fluorinated m-HfO₂ (001) with bridging F at 7.6 per nm², recoil ejection of Hf from the surface, kick along the outward normal to the Hf atom, which has 4 Hf-O and 2 Hf-F bonds to the surface and lies 1.13 Å below the highest atom, 1.06 nm² cell at 0 K, one trajectory after a recoil of 17.35 eV, the departing fragment being the kicked atoms with any ligands that hung on them, less any that have broken away; r2SCAN molecular dynamics (remark: may be off, as the trajectory didn't conserve energy well); normal kinetic energy of the departing fragment at 138.08 fs: 1.65 eV; normal kinetic energy of the departing fragment at 181.38 fs: 1.57 eV; normal kinetic energy of the departing fragment at 225.27 fs: 0.90 eV; normal kinetic energy of the departing fragment at 278.78 fs: 0.78 eV; normal kinetic energy of the departing fragment at 330.17 fs: 1.41 eV; normal kinetic energy of the departing fragment at 371.67 fs: 1.46 eV
hydrogen-terminated silicon (111) surface (one H per topmost atom) after uptake of 3.5 HCl per square nanometer, recoil ejection of Cl from the surface, kick along the outward normal to the Cl atom, which has 1 Cl-Si bond to the surface and is outermost, 1.15 nm² cell at 0 K, one trajectory after a recoil of 4.271 eV, the departing fragment being the kicked atoms with any ligands that hung on them, less any that have broken away; r2SCAN molecular dynamics; normal kinetic energy of the departing fragment at 10.65 fs: 3.71 eV; normal kinetic energy of the departing fragment at 23.34 fs: 2.53 eV; normal kinetic energy of the departing fragment at 38.74 fs: 1.28 eV; normal kinetic energy of the departing fragment at 71.74 fs: 0.06 eV; normal kinetic energy of the departing fragment at 124.54 fs: 0.04 eV; normal kinetic energy of the departing fragment at 210.34 fs: 0.07 eV
reconstructed β-Si₃N₄(0001) without any termination, recoil ejection of Si from the surface, kick 25° from the outward normal at a random open azimuth to the Si atom, which has 3 Si-N bonds to the surface and lies 0.66 Å below the highest atom, 1.50 nm² cell at 0 K, one trajectory after a recoil of 19.74 eV, the departing fragment being the kicked atoms with any ligands that hung on them, less any that have broken away; r2SCAN molecular dynamics; normal kinetic energy of the departing fragment at 5.54 fs: 14.43 eV; normal kinetic energy of the departing fragment at 10.6 fs: 13.93 eV; normal kinetic energy of the departing fragment at 15.83 fs: 12.68 eV; normal kinetic energy of the departing fragment at 21.36 fs: 10.57 eV; normal kinetic energy of the departing fragment at 27.48 fs: 7.79 eV; normal kinetic energy of the departing fragment at 34.59 fs: 5.12 eV